| Formula | Space group | Functional | Energy of formation [eV/atom] | experiment |
|---|---|---|---|---|
| Li₂SeO₃ | No. 9 | MACE-MPA-0 (machine-learned potential) | -1.66 | Li2SeO3 (phase not stated): formation enthalpy = -1031.8 kJ/mol (298 K, solution calorimetry) |
| PbCaRu₂O₆ | No. 121 | MACE-MPA-0 (machine-learned potential) | -1.48 | - |